Simulation summary

With r2SCAN+rVV10, we obtain for pyrite-type PdSb₂(100) on a TaN(112̄0) [P6̄2m] substrate a contact potential of -0.58 eV.

Calculations on cubic LaNi₂(111) on an orthorhombic CoB(001) substrate with r2SCAN+rVV10 yield a contact potential of -1.77 eV.